compound, case, theory, remark, F 1s core-electron binding energy shift (ΔCEBE) relative to F bound to N in an isolated NF3 molecule [eV], "F 1s binding-energy shift excluding final-state relaxation, relative to F bound to N in gaseous NF3 [eV]", "F 1s BE shift due to final-state effects, referenced to F bound to N in NF3 vapor [eV]"
(-111) face of monoclinic-phase HfO2 hydroxylated to 2.3 terminal and 2.3 bridging OH nm⁻² with 2.3 coadsorbed H2O nm⁻², "F atom (bonded to Hf of the surface) of reacted NF3 (split into FNO (with O from the slab, with no bond to the surface) and 2 × F (on Hf)), surface coverage 0.76 nm⁻²", r2SCAN ΔSCF on r2SCAN+rVV10 geometries, not checked against measurements; other products may be lower, -6.24, -4.42, -1.82